DFT results

Q: What does RPBE//rev-vdW-DF2 give for the surface reaction Al(CH3CH(CH2)CH3)2(ads) + TaCl5(ads) → Al(CH3CH(CH2)CH3)2Cl(ads) + TaCl4(ads) on Al-terminated Al3Ta(110) (remark: a lower minimum lies just before the saddle)?
A: The activation barrier from the separately adsorbed reactants is 0.39 eV.

Q: What does r²SCAN+rVV10//rev-vdW-DF2 give for the conversion of adsorbed NH2 and adsorbed oxygen into adsorbed NH and adsorbed OH on Co/Si-terminated CoSi(100) (remark: the same calculation in rev-vdW-DF2 missed its lab check; the energy of spin polarization is rev-vdW-DF2's; the slab's lower magnetic state isn't used)?
A: The activation barrier from the separately adsorbed reactants is 1.13 eV.

Q: What does optB88-vdW//rev-vdW-DF2 give for the reaction CH3C(CH2)O* + O* → CH3C(CH)O* + OH* on Ru(0001) (remark: the same calculation in rev-vdW-DF2 missed its lab check)?
A: The activation barrier from the separately adsorbed reactants is 1.31 eV.

Task: estimate the RPBE//rev-vdW-DF2 result for the reaction Rh(hfac)* + H* → Rh* + Hhfac* on Rh(211) (Hhfac: hexafluoroacetylacetone (enol), hfac: hexafluoroacetylacetonate) (remark: the saddle is only one stage's, and another may be higher; DFT didn't follow the whole path).
Answer: activation barrier from the separately adsorbed reactants 1.05 eV

Q: What does RPBE//rev-vdW-DF2 give for the elementary step MoF6(ads) + Si(ads) → MoF5(ads) + SiF(ads) on the Si-terminated (110) surface of Mo3Si?
A: The activation barrier from the separately adsorbed reactants is 1.11 eV.

Q: What does r²SCAN+rVV10//rev-vdW-DF2 give for the reaction HCOOH* + Br* → HCOO* + HBr* on Mo(110) precovered with 5.3 Br per nm² (slab area 1.12 × 10⁻¹⁴ cm² per cell) (remark: the same calculation in rev-vdW-DF2 missed its lab check on clean surfaces' barriers; the layer rearranges into a higher form than its reference, and a lower one may exist)?
A: The activation barrier from the separately adsorbed reactants is 1.42 eV, the reverse activation barrier from the separately adsorbed products is 0.31 eV and the energy of the transition state less that on the clean surface, both relative to the gas is 1.14 eV.

Q: What does rev-vdW-DF2 give for the surface step Al(C2H5)* + H* → Al* + C2H6* on the Al/Rh-terminated RhAl(110) surface (remark: this method missed its lab check)?
A: The activation barrier from the separately adsorbed reactants is 1.71 eV.

Task: estimate the r²SCAN+rVV10//rev-vdW-DF2 result for formation of Ti(CH3)Cl2* and C2H6* from Ti(C2H5)(CH3)Cl2* and H* on Al-terminated γ-TiAl(110) (remark: the same calculation in rev-vdW-DF2 missed its lab check; a much lower path may exist; the slab's lower magnetic state isn't used).
Answer: activation barrier from the separately adsorbed reactants 1.47 eV

Task: estimate the r²SCAN+rVV10//rev-vdW-DF2 result for the reaction Ir(C2H5)F5* + H* → IrF5* + C2H6* on Al/Ir-terminated IrAl(110) (remark: the same calculation in rev-vdW-DF2 missed its lab check; only an estimate, as no saddle converged).
Answer: activation barrier from the separately adsorbed reactants 1.40 eV

Q: What does r²SCAN+rVV10//rev-vdW-DF2 give for NH2* + O* → NH* + OH* on Ir(111) (remark: the same calculation in rev-vdW-DF2 missed its lab check)?
A: The activation barrier from the separately adsorbed reactants is 1.16 eV.

Q: What does optB88-vdW//rev-vdW-DF2 give for the reaction AlH(CH3)2* + ScCl3* → AlH(CH3)2Cl* + ScCl2* on the Al/Sc-terminated Al3Sc(111) surface (remark: the same calculation in rev-vdW-DF2 missed its lab check; the saddle has no imaginary mode on a rigid slab)?
A: The activation barrier from the separately adsorbed reactants is 1.07 eV.

Task: estimate the optB88-vdW//rev-vdW-DF2 result for the reaction WBr5* + H* → WBr4* + HBr* on Si-terminated tetragonal WSi2(112) (remark: the same calculation in rev-vdW-DF2 missed its lab check).
Answer: activation barrier from the separately adsorbed reactants 1.93 eV

Task: estimate the r²SCAN+rVV10//rev-vdW-DF2 result for NH3_ad + O_ad → NH2_ad + OH_ad on TaN(10-11) (ε phase, N-terminated) (remark: the same calculation in rev-vdW-DF2 missed its lab check).
Answer: activation barrier from the separately adsorbed reactants 0.92 eV

Q: What does RPBE//rev-vdW-DF2 give for NH2* + O* → NH* + OH* on Co(0001)?
A: The activation barrier from the separately adsorbed reactants is 0.91 eV.

Task: estimate the RPBE//rev-vdW-DF2 result for Mo(NH)Br* + H* → Mo(NH)* + HBr* on the Mo/N-terminated β-Mo2N(001) surface (remark: probably too high; only an estimate, as no saddle converged).
Answer: activation barrier from the separately adsorbed reactants 2.82 eV

Q: What does rev-vdW-DF2 give for the NH* + O* → OH* + N* step on the Si-terminated (110) facet of Mo5Si3 (remark: this method missed its lab check)?
A: The activation barrier from the separately adsorbed reactants is 1.95 eV.

Task: estimate the optB88-vdW//rev-vdW-DF2 result for W(CO)6* + O* → W(CO)5* + CO2* on W(110) (remark: the same calculation in rev-vdW-DF2 missed its lab check; a lower minimum lies just before the saddle; DFT didn't follow the whole path).
Answer: activation barrier from the separately adsorbed reactants 0.02 eV

Task: estimate the optB88-vdW//rev-vdW-DF2 result for SiH4* + Cl* → SiH3* + HCl* on Cu(111) (remark: the same calculation in rev-vdW-DF2 missed its lab check).
Answer: activation barrier from the separately adsorbed reactants 0.92 eV

Q: What does r²SCAN+rVV10//rev-vdW-DF2 give for the HI* + O* → OH* + I* step on the Si-terminated (111) facet of CoSi2 (remark: the same calculation in rev-vdW-DF2 missed its lab check)?
A: The activation barrier from the separately adsorbed reactants is 0.03 eV.

Task: estimate the r²SCAN+rVV10//rev-vdW-DF2 result for the Al(CH3)2ClF* + RuF4* → Ru(CH3)F4* + Al(CH3)ClF* step on the (100) surface of RuAl with Al termination (remark: the same calculation in rev-vdW-DF2 missed its lab check; the barrier may be too low, as DFT didn't follow the whole path).
Answer: activation barrier from the separately adsorbed reactants 0.85 eV

Q: What does rev-vdW-DF2 give for CH2CH* + O* → C2H2* + OH* on Ni(111) (remark: this method missed its lab check)?
A: The activation barrier from the separately adsorbed reactants is 1.00 eV.

Task: estimate the r²SCAN+rVV10//rev-vdW-DF2 result for Pt(CH3)2* + O* → Pt(CH2)(CH3)* + OH* on Pt(111) (remark: the same calculation in rev-vdW-DF2 missed its lab check).
Answer: activation barrier from the separately adsorbed reactants 1.19 eV

Q: What does r²SCAN+rVV10//rev-vdW-DF2 give for the reaction MoCl4* + SiH3* → MoCl3* + SiH3Cl* on Si-terminated hexagonal MoSi2(10-11) (remark: the same calculation in rev-vdW-DF2 missed its lab check; the surface itself rearranges; a much lower path may exist; further bonds break past the saddle)?
A: The activation barrier from the separately adsorbed reactants is 1.91 eV.

Task: estimate the rev-vdW-DF2 result for the reaction Si2H6* + Br* → SiH3SiH2* + HBr* on Si-terminated ZrSi2(021) (axes c < a < b) (remark: this method missed its lab check; a pose with a barely broken bond is lower; probably too high; only an estimate, as no saddle converged).
Answer: activation barrier from the separately adsorbed reactants 1.00 eV